| Formula | Case | Functional | Remark | Ground-state Bader charge of O [e] |
|---|---|---|---|---|
| hydroxylated hexagonal La2O3(0001), with 10.0 OH per nm² | surface O atom (bonded to 2 La, and to Hf of the adsorbate; 0.2 Å below the adsorbate-free surface's top heavy atom) beside the adsorbed product of the step O-Hf(NMe2)3* + H2O → O-Hf(NMe2)2(OH)* + HNMe2 (earlier: Hf(NMe2)4 binds at O-H and loses NMe2 as HNMe2), coverage 0.83 per nm² | r2SCAN on r2SCAN+rVV10 geometries | one of several forms of this termination; the surface is metastable, as it has a lower form; the product may have lower forms | -1.32 |